Calculated properties

crystal & system & functional & calculated band gap [eV] & expt. \\
\hline
GaAs & pressurized to 8 GPa & PBE0@PBE & 2.51 & GaAs (F-43m) at ambient pressure: band gap 1.4 eV (300 K) \\